Calculated properties

crystal  system  method  remark  areal density of Zr(film)–Pt(electrode) contacts [per nm²]  d_min(Zr_film–Pt_electrode) [Å]  average Zr–Pt contact length (Zr in the film, Pt in the electrode) [Å]
FE Hf0.5Zr0.5O2(111) (Pca2_1) between (111)-oriented platinum plates with no voltage across them  6 cation planes thick, ordered alloy, fcc Pt strained to fit the film, abrupt single-domain model, polarization counted from cubic fluorite, with 1/2 H added for each outermost cation at its top interface, polarized toward the top interface, at the interface that the polarization points away from  r2SCAN+rVV10  not checked against measurements; an electrode reconstructed  8.8  3.10  3.33